{"compound": "tetragonal Mg", "space_group": "#139", "method": "DFT-r2SCAN", "mean Bader charge (Mg) [e]": 0.00}
{"compound": "orthorhombic Sc-Ti compound ScTi₃", "space_group": "#59", "method": "DFT-r2SCAN", "nearest neighbours (Ti–Ti) [Å]": 2.91, "nearest neighbours (Sc–Ti) [Å]": 2.99}
{"compound": "cubic Ca-La-In-Ga compound CaLaInGa", "space_group": "#216", "method": "DFT-r2SCAN", "interband ε2 (3 eV)": 6.6, "interband ε2 (5 eV)": 4.9}
{"compound": "rhombohedral Ni-Cu compound NiCu₃", "space_group": "#166", "method": "DFT-r2SCAN", "remark": "elastically unstable", "density [g/cm³]": 9.27}
{"compound": "hexagonal La-Pd-In compound La₃Pd₂In₃", "space_group": "#189", "method": "DFT-r2SCAN", "interband ε2 (3 eV)": 11, "interband ε2 (5 eV)": 7.0}
{"compound": "Tm2CdS4", "space_group": "Fd-3m", "method": "DFT-r2SCAN", "distance to the next valence band [eV]": 0.00}
{"compound": "tetragonal Y₂Ni₄Ge₃Sb", "space_group": "#115", "method": "DFT-r2SCAN", "colour CIELAB (L*)": 72, "colour CIELAB (a*)": 0.00, "colour CIELAB (b*)": 3, "colour CIELAB (C*)": 3}
{"compound": "molysite (FeCl₃)", "method": "r2SCAN+U+rVV10", "mean Bader basin volume (Fe) [Å³]": 9.1, "mean Bader basin volume (Cl) [Å³]": 27.7}
{"compound": "rhombohedral francium cerium sulfide (FrCeS₂)", "space_group": "#166", "method": "r2SCAN+rVV10", "mean Bader charge (Fr) [e]": 0.79, "mean Bader charge (Ce) [e]": 1.89, "mean Bader charge (S) [e]": -1.34}
{"compound": "rhombohedral calcium rhodium oxide (CaRh₄O₈)", "space_group": "#166", "method": "DFT-r2SCAN", "unscreened plasma energy of free electrons [eV]": 1.49, "least unscreened plasma energy over polarisations [eV]": 0.21, "lowest plasmon [eV]": 8.59, "sunlight absorbed by an opaque piece [%]": 78, "daylight through a 10 nm film [%]": 84, "width of hyperbolic range [eV]": 0.36}
{"compound": "Ba2AgGa2", "space_group": "C2/m", "method": "DFT-r2SCAN", "reflectance (450 nm) [%]": 38, "reflectance (550 nm) [%]": 50, "reflectance (633 nm) [%]": 55, "reflectance (650 nm) [%]": 55}
{"compound": "monoclinic zinc manganese fluoride (Zn₃MnF₈)", "space_group": "#8", "method": "r2SCAN+U", "hole mass (at 2° from [10−1]) [m_e]": 12, "hole mass (at 22° from the normal to the ab plane) [m_e]": 21}
{"compound": "tetragonal Sc-Au-In compound Sc₃Au₂In", "space_group": "#123", "method": "DFT-r2SCAN", "colour CIELAB (L*)": 73, "colour CIELAB (a*)": 3, "colour CIELAB (b*)": 3, "colour CIELAB (C*)": 4}
{"compound": "tetragonal MgGeP₂", "space_group": "#115", "method": "r2SCAN shifted to the HSE06 gap", "theoretical onset above band gap [eV]": 0.14, "onset of direct absorption at 10 per μm [eV]": 2.71, "direct absorption at 589 nm [per μm]": 5.1, "efficiency of an ideal solar cell 0.5 μm thick by direct absorption [%]": 27.5}
{"compound": "Pb4Eu3BiO14", "space_group": "R-3m", "method": "DFT-r2SCAN", "sizes of spin moments (with spin-orbit coupling, Eu) [μB]": 5.98, "net spin moment (with spin-orbit coupling) [μB per formula unit]": 17.93}
{"compound": "monoclinic sodium calcium scandium telluride (NaCa₂ScTe₄)", "space_group": "#10", "method": "r2SCAN+rVV10", "distance to the next valence band [eV]": 0.01}